Simulation summary

r²SCAN predicts that a Ga atom (bonded to 4 O; 3.76 Å from the defect) at an O vacancy holding one H (charge +1; as H on metal; the missing O was bonded to 2 In and 2 Ga; nearest metals In at 2.2 Å, Ga at 2.4 Å, Ga at 2.4 Å, In at 2.8 Å and Ga at 3.4 Å) in amorphous In-Ga oxide (In:Ga = 1:1) (remark: not checked against measurements; a learned potential made the glass; without the cell's charged background, about 0.2 eV higher per unit of positive charge; with the core hole its sign may differ) has an initial-state gallium 1s core-electron binding energy minus its mean value in the film without defects of -0.19 eV and an initial-state gallium 1s core-electron binding energy minus that of the same atom without the defect of -0.13 eV.
r²SCAN predicts that a Ga atom (bonded to 4 O; 3.58 Å from the defect) at interstitial H (charge -1; as H on metal; nearest metals Zn at 1.7 Å, Zn at 1.7 Å, Zn at 2.9 Å, Ga at 3.0 Å and Zn at 3.3 Å) in amorphous In-Ga-Zn oxide (In:Ga:Zn = 1:3:6) (remark: not checked against measurements; a learned potential made the glass; usually not the lowest form at this charge; includes a lasting rearrangement of the glass; without the cell's charged background, about 0.2 eV higher per unit of positive charge; with the core hole its sign may differ) has an initial-state gallium 1s core-electron binding energy minus its mean value in the film without defects of -0.37 eV and an initial-state gallium 1s core-electron binding energy minus that of the same atom without the defect of 0.01 eV.
r²SCAN gives a Ga atom (bonded to 4 O; 3.88 Å from the defect) at an O vacancy (charge +2; the missing O was bonded to 1 Ga and 2 Zn; nearest metals Ga at 2.5 Å, Zn at 2.8 Å, Zn at 2.9 Å, In at 3.0 Å and Ga at 3.7 Å) in low-density amorphous InGaZnO₄ (4.75 g/cm³) (remark: not checked against measurements; a learned potential made the glass; without the cell's charged background, about 0.2 eV higher per unit of positive charge; with the core hole its sign may differ) an initial-state gallium 1s core-electron binding energy minus its mean value in the film without defects of -0.29 eV and an initial-state gallium 1s core-electron binding energy minus that of the same atom without the defect of 0.25 eV.
r²SCAN predicts that a Ga atom (bonded to 4 O; 3.85 Å from the defect) at interstitial H (charge -1; as a hydroxyl; nearest metals Ga at 2.5 Å, Zn at 2.7 Å, In at 2.8 Å, Ga at 3.4 Å and Zn at 3.6 Å) in amorphous InGaZnO_x (In/Ga/Zn molar ratio 1/1/4) (remark: not checked against measurements; a learned potential made the glass; metals trap two of the electrons, and in HSE06 such forms are almost never as stable as charge +1; includes a lasting rearrangement of the glass; without the cell's charged background, about 0.2 eV higher per unit of positive charge; with the core hole its sign may differ) has an initial-state gallium 1s core-electron binding energy minus its mean value in the film without defects of 0.06 eV and an initial-state gallium 1s core-electron binding energy minus that of the same atom without the defect of 0.29 eV.
r²SCAN gives a Ga atom (neighbours O at 1.83, 1.88 and 1.89 Å; H at 1.58 Å; nearest metal Ga at 2.99 Å; 1.58 Å from the defect) at an O vacancy holding two H (charge 0; as two H on metals; the missing O was bonded to 2 Ga and 1 Zn; nearest metals Ga at 1.7 Å, Zn at 2.0 Å, Ga at 2.0 Å, Ga at 3.1 Å and In at 3.4 Å) in amorphous In-Ga-Zn oxide (In:Ga:Zn = 1:3:2) (remark: not checked against measurements; a learned potential made the glass; with the core hole its sign may differ) an initial-state gallium 1s core-electron binding energy minus its mean value in the film without defects of 0.01 eV and an initial-state gallium 1s core-electron binding energy minus that of the same atom without the defect of 0.11 eV.
r²SCAN predicts that a Ga atom (bonded to 5 O; 2.54 Å from the defect) at interstitial H (charge +1; as a hydroxyl; nearest metals Ga at 2.4 Å, Ga at 2.5 Å, Ga at 2.8 Å, Ga at 2.8 Å and In at 3.2 Å) in amorphous InGaZnO_x (In/Ga/Zn molar ratio 2/3/1) (remark: not checked against measurements; a learned potential made the glass; without the cell's charged background, about 0.2 eV higher per unit of positive charge; with the core hole its sign may differ) has an initial-state gallium 1s core-electron binding energy minus its mean value in the film without defects of 0.53 eV and an initial-state gallium 1s core-electron binding energy minus that of the same atom without the defect of 0.12 eV.
r²SCAN gives a Ga atom (bonded to 5 O; to 4 O without the defect; 2.50 Å from the defect) at interstitial H (charge -1; as a hydroxyl; nearest metals Zn at 2.5 Å, Ga at 2.5 Å, In at 2.8 Å, Zn at 2.8 Å and In at 3.0 Å) in amorphous InGaZnO_x (In/Ga/Zn molar ratio 2/2/1) (remark: not checked against measurements; a learned potential made the glass; metals trap two of the electrons, and in HSE06 such forms are almost never as stable as charge +1; without the cell's charged background, about 0.2 eV higher per unit of positive charge; with the core hole its sign may differ) an initial-state gallium 1s core-electron binding energy minus its mean value in the film without defects of 0.10 eV and an initial-state gallium 1s core-electron binding energy minus that of the same atom without the defect of -0.21 eV.
r²SCAN predicts that a Ga atom (bonded to 4 O; 2.50 Å from the defect) at interstitial H (charge +1; as a hydroxyl; nearest metals Ga at 2.4 Å, Ga at 2.5 Å, Ga at 2.5 Å, Zn at 2.6 Å and Zn at 2.7 Å) in a-Ga-Zn-O (cation ratio Ga:Zn = 1:1) (remark: not checked against measurements; a learned potential made the glass; without the cell's charged background, about 0.2 eV higher per unit of positive charge; with the core hole its sign may differ) has an initial-state gallium 1s core-electron binding energy minus its mean value in the film without defects of 0.40 eV and an initial-state gallium 1s core-electron binding energy minus that of the same atom without the defect of 0.61 eV.
r²SCAN predicts that a Ga atom (bonded to 5 O; to 4 O without the defect; 3.75 Å from the defect) at an O vacancy (charge +2; the missing O was bonded to 2 Ga and 1 Zn; nearest metals Zn at 1.9 Å, Ga at 2.2 Å, Zn at 2.5 Å, Zn at 2.6 Å and Ga at 2.9 Å) in amorphous InGaZnO_x (In/Ga/Zn molar ratio 1/1/2) (remark: not checked against measurements; a learned potential made the glass; includes a lasting rearrangement of the glass; without the cell's charged background, about 0.2 eV higher per unit of positive charge; with the core hole its sign may differ) has an initial-state gallium 1s core-electron binding energy minus its mean value in the film without defects of -0.07 eV and an initial-state gallium 1s core-electron binding energy minus that of the same atom without the defect of -0.36 eV.
r²SCAN gives a Ga atom (bonded to 5 O; 3.94 Å from the defect) at an O vacancy holding one H (charge -1; as H on metal; the missing O was bonded to 1 In and 3 Ga; nearest metals In at 2.0 Å, Ga at 2.1 Å, Ga at 2.2 Å, Ga at 2.4 Å and Ga at 3.2 Å) in a-In-Ga-O (cation ratio In:Ga = 1:2) (remark: not checked against measurements; a learned potential made the glass; metals trap two of the electrons, and in HSE06 such forms are almost never as stable as charge +1; without the cell's charged background, about 0.2 eV higher per unit of positive charge; with the core hole its sign may differ) an initial-state gallium 1s core-electron binding energy minus its mean value in the film without defects of 0.11 eV and an initial-state gallium 1s core-electron binding energy minus that of the same atom without the defect of 0.06 eV.
r²SCAN gives a Ga atom (neighbours O at 1.82, 1.87, 1.88 and 2.26 Å; H at 1.79 Å; nearest metal Zn at 2.90 Å; 1.76 Å from the defect) at an O vacancy holding one H (charge +1; as H on metal; the missing O was bonded to 3 Ga; nearest metals Ga at 1.8 Å, Ga at 2.0 Å, Ga at 2.3 Å, Zn at 3.2 Å and Ga at 3.3 Å) in a-Ga-Zn-O (cation ratio Ga:Zn = 2:1) (remark: not checked against measurements; a learned potential made the glass; without the cell's charged background, about 0.2 eV higher per unit of positive charge; with the core hole its sign may differ) an initial-state gallium 1s core-electron binding energy minus its mean value in the film without defects of 0.34 eV and an initial-state gallium 1s core-electron binding energy minus that of the same atom without the defect of 0.53 eV.
r²SCAN predicts that a Ga atom (bonded to 4 O; 3.37 Å from the defect) at interstitial H (charge -1; as H on metal; nearest metals Zn at 1.6 Å, Zn at 2.7 Å, Zn at 2.8 Å, Zn at 3.0 Å and Zn at 3.2 Å) in a-Ga-Zn-O (cation ratio Ga:Zn = 1:5) (remark: not checked against measurements; a learned potential made the glass; usually not the lowest form at this charge; includes a lasting rearrangement of the glass; without the cell's charged background, about 0.2 eV higher per unit of positive charge; with the core hole its sign may differ) has an initial-state gallium 1s core-electron binding energy minus its mean value in the film without defects of 0.18 eV and an initial-state gallium 1s core-electron binding energy minus that of the same atom without the defect of 0.07 eV.
r²SCAN predicts that a Ga atom (bonded to 4 O; to 5 O without the defect; 2.85 Å from the defect) at interstitial H (charge -1; as H on metal; nearest metals Ga at 1.6 Å, Ga at 1.9 Å, Ga at 2.8 Å, Ga at 2.9 Å and Ga at 2.9 Å) in Ga₂O₃ in the amorphous phase (remark: not checked against measurements; a learned potential made the glass; usually not the lowest form at this charge; without the cell's charged background, about 0.2 eV higher per unit of positive charge; with the core hole its sign may differ) has an initial-state gallium 1s core-electron binding energy minus its mean value in the film without defects of -0.09 eV and an initial-state gallium 1s core-electron binding energy minus that of the same atom without the defect of 0.22 eV.
r²SCAN predicts that a Ga atom (bonded to 4 O; 3.60 Å from the defect) at an O vacancy holding two H (charge 0; as two H on metals; the missing O was bonded to 2 In, 1 Ga and 1 Zn; nearest metals Ga at 2.2 Å, Zn at 2.2 Å, In at 2.2 Å, In at 2.3 Å and In at 3.6 Å) in amorphous In-Ga-Zn oxide (In:Ga:Zn = 10:1:1) (remark: not checked against measurements; a learned potential made the glass; with the core hole its sign may differ) has an initial-state gallium 1s core-electron binding energy minus its mean value in the film without defects of -0.07 eV and an initial-state gallium 1s core-electron binding energy minus that of the same atom without the defect of 0.05 eV.
r²SCAN predicts that a Ga atom (bonded to 4 O; 2.86 Å from the defect) at interstitial H (charge -1; as H on metal; nearest metals Ga at 1.5 Å, Ga at 2.6 Å, Ga at 2.9 Å, In at 2.9 Å and In at 3.3 Å) in amorphous In-Ga oxide (In:Ga = 2:1) (remark: not checked against measurements; a learned potential made the glass; usually not the lowest form at this charge; includes a lasting rearrangement of the glass; without the cell's charged background, about 0.2 eV higher per unit of positive charge; with the core hole its sign may differ) has an initial-state gallium 1s core-electron binding energy minus its mean value in the film without defects of -0.37 eV and an initial-state gallium 1s core-electron binding energy minus that of the same atom without the defect of -0.09 eV.
r²SCAN predicts that a Ga atom (bonded to 4 O; 3.76 Å from the defect) at an O vacancy holding one H (charge -1; as H on metal; the missing O was bonded to 3 Ga; nearest metals Ga at 1.6 Å, Ga at 1.8 Å, Ga at 2.1 Å, Ga at 3.4 Å and Ga at 3.4 Å) in a-Ga-Zn-O (cation ratio Ga:Zn = 5:1) (remark: not checked against measurements; a learned potential made the glass; metals trap two of the electrons, and in HSE06 such forms are almost never as stable as charge +1; without the cell's charged background, about 0.2 eV higher per unit of positive charge; with the core hole its sign may differ) has an initial-state gallium 1s core-electron binding energy minus its mean value in the film without defects of 0.13 eV and an initial-state gallium 1s core-electron binding energy minus that of the same atom without the defect of -0.24 eV.
r²SCAN predicts that a Ga atom (bonded to 4 O; 2.87 Å from the defect) at an O vacancy holding one H (charge +1; as H on metal; the missing O was bonded to 1 In, 2 Ga and 1 Zn; nearest metals Zn at 1.9 Å, In at 2.0 Å, Ga at 2.4 Å, Ga at 2.9 Å and Ga at 3.2 Å) in amorphous InGaZnO_x (In/Ga/Zn molar ratio 1/2/1) (remark: not checked against measurements; a learned potential made the glass; includes a lasting rearrangement of the glass; without the cell's charged background, about 0.2 eV higher per unit of positive charge; with the core hole its sign may differ) has an initial-state gallium 1s core-electron binding energy minus its mean value in the film without defects of -0.08 eV and an initial-state gallium 1s core-electron binding energy minus that of the same atom without the defect of 0.12 eV.
r²SCAN predicts that a Ga atom (bonded to 4 O; 3.66 Å from the defect) at interstitial H (charge -1; as H on metal; nearest metals Ga at 1.6 Å, Ga at 2.5 Å, In at 2.7 Å, Ga at 2.9 Å and Ga at 3.4 Å) in amorphous InGaZnO_x (In/Ga/Zn molar ratio 1/4/1) (remark: not checked against measurements; a learned potential made the glass; usually not the lowest form at this charge; without the cell's charged background, about 0.2 eV higher per unit of positive charge; with the core hole its sign may differ) has an initial-state gallium 1s core-electron binding energy minus its mean value in the film without defects of 0.09 eV and an initial-state gallium 1s core-electron binding energy minus that of the same atom without the defect of 0.10 eV.
r²SCAN gives a Ga atom (neighbours O at 1.81, 1.84 and 1.84 Å; H at 1.65 Å; nearest metal Zn at 3.12 Å; 1.65 Å from the defect) at an O vacancy holding one H (charge -1; as H on metal; the missing O was bonded to 1 In, 1 Ga and 1 Zn; nearest metals Ga at 1.8 Å, Zn at 2.0 Å, In at 2.5 Å, Zn at 3.0 Å and Zn at 3.3 Å) in amorphous InGaZnO_x (In/Ga/Zn molar ratio 2/1/2) (remark: not checked against measurements; a learned potential made the glass; it may ionize in a larger cell; metals trap two of the electrons, and in HSE06 such forms are almost never as stable as charge +1; includes a lasting rearrangement of the glass; without the cell's charged background, about 0.2 eV higher per unit of positive charge; with the core hole its sign may differ) an initial-state gallium 1s core-electron binding energy minus its mean value in the film without defects of 0.39 eV and an initial-state gallium 1s core-electron binding energy minus that of the same atom without the defect of 0.48 eV.
r²SCAN predicts that a Ga atom (neighbours O at 1.83, 1.85, 1.86 and 1.92 Å; nearest metal Zn at 2.79 Å; 2.92 Å from the defect) at interstitial H (charge +1; as a hydroxyl; nearest metals In at 2.5 Å, In at 2.7 Å, In at 2.7 Å, In at 2.9 Å and Ga at 2.9 Å) in amorphous InGaZnO_x (In/Ga/Zn molar ratio 3/2/1) (remark: not checked against measurements; a learned potential made the glass; without the cell's charged background, about 0.2 eV higher per unit of positive charge; with the core hole its sign may differ) has an initial-state gallium 1s core-electron binding energy minus its mean value in the film without defects of 0.20 eV and an initial-state gallium 1s core-electron binding energy minus that of the same atom without the defect of 0.35 eV.
r²SCAN predicts that a Ga atom (bonded to 5 O; 3.84 Å from the defect) at an O vacancy holding two H (charge 0; as two H on metals; the missing O was bonded to 2 In, 1 Ga and 1 Zn; nearest metals Ga at 2.0 Å, In at 2.4 Å, Zn at 2.4 Å, In at 2.5 Å and In at 3.2 Å) in amorphous InGaZnO_x (In/Ga/Zn molar ratio 4/1/1) (remark: not checked against measurements; a learned potential made the glass; with the core hole its sign may differ) has an initial-state gallium 1s core-electron binding energy minus its mean value in the film without defects of -0.07 eV and an initial-state gallium 1s core-electron binding energy minus that of the same atom without the defect of 0.01 eV.